| Compound | Space group | Case | Method | Remark | Result | measured |
|---|---|---|---|---|---|---|
| Sn6SiO8 | F-43m | - | MACE-MPA-0 (machine-learned potential) | without LO-TO splitting | ω_max(Γ) 763 cm⁻¹ | - |
| Tl2PdHgCl6 | C2/m | sheared by +4.5% between the [001] and [010] axes | PET-MAD-S 1.6 (machine-learned potential) | - | elastic strain energy 1.298 meV per atom; shear stress τ 0.309 GPa | - |
| CsLiTe | P-6m2 | - | DFT-LDA | doubtful | hole effective mass (harmonic mean over directions) 0.868 m0 | - |
| Rb2SCl4IBr | I4mm | - | r2SCAN meta-GGA | - | atomic volume 31 Å³/atom | - |
| Mg3Zn3S4Te2 | P3m1 | - | DFT-LDA | doubtful: the cell isn't fully relaxed | enthalpy of formation -0.9 eV per atom | - |
| wurtzite ZnSe | P63mc | +3% uniaxial strain along [1-100], other dimensions held | HSE06 hybrid DFT | - | calculated smallest direct gap 2.305 eV | unstrained ZnSe (wurtzite, P63mc): band gap = 2.8 eV |
| BaCaSe2 | P63/mmc | - | HISS | without LO-TO splitting | ω_max(Γ) 249 cm⁻¹ | - |
| NbPd6Ga | P4/mmm | at the lattice parameters of NbNi6Ga | r2SCAN meta-GGA | - | calculated VBM–CBM gap 0.0 eV | - |
| HfS2 | Pnma | - | PET-MAD-S 1.6+D3(BJ) (machine-learned potential) | - | atomic volume 17 Å³/atom | - |
| Ir10CoNi | I4/mmm | - | HSE06 hybrid DFT | - | magnetic moment 0.4 μB per atom | - |
| Sn6PbSi3 | R3m | at the lattice parameters of Sn6GeSi3 | DFT (PBEsol) | - | ⟨dNN⟩ 2.623 Å; Pb-site bond length averaged over the 4 nearest neighbours 2.744 Å | - |
| Sc2AuIn | P4/mmm | - | SG4 | doubtful | avg. Fermi velocity vF 3.200 10⁵ m/s | - |
| NiPtAg2O4 | P2/m | +3% axial strain along [010] at fixed cross-section | HSE06 hybrid DFT | - | calculated smallest direct gap 2.055 eV; elastic strain energy 10.03 meV per atom; uniaxial stress σ (positive in tension) 8.172 GPa | - |
| YTiMoIr2 | I-4m2 | - | HSE12 | - | calculated VBM–CBM gap 0.0 eV | - |
| Ga2Al3N5 | R3m | - | SG4 | - | hole effective mass (harmonic mean over directions) 0.622 m0 | - |
| SrVO2 | R-3m | - | DFT (PBEsol) | not the ground state | electronic density of states near the Fermi level (within about 0.2 eV) 0.948 states/eV per atom; avg. Fermi velocity vF 0.969 10⁵ m/s; spin polarisation near the Fermi level 82.01 %; maximum site-projected spin moment 2.049 μ_B | - |